Computed values

| compound | symmetry | case | functional | remark | result | measured |
|---|---|---|---|---|---|---|
| BeZn4S5 | I-4m2 | +2.4% biaxial strain in the (001) plane | PET-OMAD-S+D3(BJ) (machine-learned potential) | - | minimum optical phonon frequency ω_min at the Γ point (imaginary modes negative) 71.87 cm-1 | - |
| tetragonal TiMo2Ga | P4/mmm, tetragonal | - | PET-OMat-S (machine-learned potential) | - | average volume per atom 15.5 Å³/atom | - |
| tetragonal AgLiIn2Se4 | I-4, tetragonal | - | r2SCAN | - | average volume per atom 27.2 Å³/atom | - |
| RuRh3 | Pm-3m | - | PBEsol | - | longitudinal acoustic velocity (polycrystalline average) 6.696 km s⁻¹; transverse elastic wave velocity in the polycrystal 3.906 km s⁻¹; ΘD (elastic) 542.4 K | Rh0.75Ru0.25 (alloy, Fm-3m): Debye temperature = 396.9 K (calorimetric, from 1.4 to 4.2 K data, low-temperature specific heat) |
| monoclinic GePbSi2C3Sn | Cm, monoclinic | - | LDA | - | density of states within about 0.2 eV of the Fermi energy 0.089 states/eV per atom | - |
| rhombohedral CsRb2RhF6 | R-3, rhombohedral | - | TASK | doubtful | electron effective mass m* 4.00 m_0 | - |
| rhombohedral CaZrO3 | R-3c, rhombohedral | - | r2SCAN | - | calculated density 4.526 g/cm3; average nearest-neighbor distance ⟨dNN⟩ 2.134 angstrom; lattice parameter a 5.706 angstrom; lattice constant c 14.00 angstrom; avg. NN distance at the Ca site (3 neighbors) 2.300 angstrom | CaZrO3 (perovskite type, Pnma): density = 4.621 g/cm³ (X-ray cell volume) |
| tetragonal MnCo2Ga3 | P4/mmm, tetragonal | -1.2% biaxial strain in the (110) plane | PBEsol | - | average volume per atom 11.7 Å³/atom | - |
| monoclinic Cu2CdSnSTe3 | Cm, monoclinic | at 2 GPa | PBEsol | - | average volume per atom 26.1 Å³/atom | - |
| monoclinic ordered Ba0.125Sr0.875Si2 | Pm, monoclinic | - | r2SCAN | - | orientationally averaged effective hole mass (harmonic average) 0.390 m_0; highest Gamma-point phonon wavenumber of the calculated cell 509.4 cm-1; enthalpy of mixing ΔH_mix from the Pnma end members BaSi2 and SrSi2 11.38 meV atom⁻¹ | - |
| MgMnPt2 | Pmmm | at 1.5 GPa | HSE06 | - | density of states within about 0.4 eV of the Fermi energy 0.211 states/eV per atom; maximum local spin moment 4.418 μ_B | - |
| Zn8Se3Te5 | P3m1 | - | Stillinger-Weber (force field) | - | C44 26.01 GPa; Poisson's ratio (Hill) 0.320; longitudinal acoustic velocity (polycrystalline average) 4.488 km s⁻¹; transverse elastic wave velocity in the polycrystal 2.311 km s⁻¹; ΘD (elastic) 259.2 K | - |
| monoclinic In2PbBr2I2 | C2/m, monoclinic | - | r2SCAN | - | lattice parameter a 16.14 angstrom; cell length b 4.470 angstrom; lattice constant c 8.228 angstrom; calculated density 5.160 g/cm3; average nearest-neighbor distance ⟨dNN⟩ 3.175 angstrom; lattice angle β of the conventional cell 112.8 deg | - |
| rhombohedral BSiPN4 | R3, rhombohedral | +3% biaxial strain in the (10-10) plane | PBEsol+D3 | - | strain-induced change in total energy 28.57 meV atom⁻¹; ⟨σ∥⟩ (tension positive) 12.38 GPa | - |
| Fe2CoGe | P4/mmm | - | BEEF-vdW | - | density of states within about 0.2 eV of the Fermi energy 0.877 states/eV per atom; average electron speed at the Fermi level 2.073 10⁵ m/s; spin polarization near EF -65.54 %; G_Hill 35.45 GPa; isotropic Young's modulus in the Voigt–Reuss–Hill (VRH) scheme 99.73 GPa; C11 205.5 GPa | - |
| rhombohedral Mg2Cd4ZnSe7 | R3m, rhombohedral | - | PBEsol | - | C13 36.16 GPa; C33 84.69 GPa; C44 13.82 GPa; Poisson's ratio (Hill) 0.358; longitudinal acoustic velocity (polycrystalline average) 3.842 km s⁻¹; transverse elastic wave velocity in the polycrystal 1.806 km s⁻¹ | - |